1. RuNiGe4 (space group #166), (11-20) slab, 6.1 Å film: PBEsol surface energy per unit area 1.12 J/m²
2. rhombohedral Bi, (11-20) slab, 13.8 Å film: r²SCAN+D3(BJ)-ATM surface energy per unit area 0.55 J/m²; vs experimental value: Bi (phase not stated): mean surface energy 0.5 J/m² (513 K)
3. Al2NP (space group #160), (11-20) slab, 10.3 Å film: PBE (remark: doubtful: it includes the strain energy of another functional's geometry) surface energy per unit area 0.33 J/m²
4. PdNiSi2 (space group #31), (100) slab, 6.8 Å film: PBEsol (remark: doubtful: it includes the strain energy of another functional's geometry) surface energy per unit area 1.73 J/m²
5. Li3Ga2 (space group #166), (0001) slab, 18.4 Å film: r2SCAN surface energy per unit area 2.03 J/m²
6. Cd3SeTe2 (space group #156), (11-20) slab, 9.2 Å film: MACE-MPA-0 (machine-learned potential) surface energy per unit area 0.17 J/m²
7. Ti5Te4 (space group I4/m), (001) surface, 5.6 Å film: optB88-vdW (remark: doubtful: it includes the strain energy of another functional's geometry) surface energy per unit area 1.07 J/m²
8. thortveitite (Sc2Si2O7) (space group C2/m), (110) surface, 10.2 Å film: PBEsol surface energy per unit area 0.95 J/m²
9. Sb4Se3Te3 (space group #12), (010) slab, 4.1 Å film: PBEsol+D3 (remark: doubtful: it includes the strain energy of another functional's geometry) surface energy per unit area 0.44 J/m²
10. Mg5ZnO6 (space group #12), (100) slab, 6.3 Å film: rigid-ion Morse (force field) surface energy per unit area 1.10 J/m²
11. body-centered cubic Nb, (111) slab, 4.7 Å film: rev-vdW-DF2 (remark: doubtful: it includes the strain energy of another functional's geometry) surface energy per unit area 2.63 J/m²; vs experimental value: Nb (Im-3m): mean surface energy 2.1 J/m² (high temperature, printed temperature unit doubtful)
12. AgAuSSe (space group #160), (11-20) slab, 4.0 Å film: LDA surface energy per unit area 0.25 J/m²
13. wurtzite CdTe (space group P63mc), (10-10) surface, 12.1 Å film: LDA (remark: doubtful: it includes the strain energy of another functional's geometry) surface energy per unit area 0.29 J/m²
14. Mg3P2 (space group #164), (11-20) slab, 12.4 Å film: PET-OMAD-S (machine-learned potential) surface energy per unit area 0.93 J/m²
15. CuPt-ordered InGaSb2 (space group #160), (11-20) slab, 6.7 Å film: MACE-MPA-0+D3(BJ) (machine-learned potential) surface energy per unit area 0.59 J/m²
16. fcc Pd, (001) slab, 3.9 Å film: BLYP (remark: doubtful: it includes the strain energy of another functional's geometry) surface energy per unit area 0.96 J/m²; vs experimental value: Pd (fcc, Fm-3m): mean surface energy 2.1 J/m²